First-principles data

Q: What does r2SCAN meta-GGA give for a (001)-oriented Ti4GeSi3 surface (P21/m, No. 11) (outermost layer a half-occupied layer of Ge, subsurface Si)?
A: The work function φ is 4.83 eV.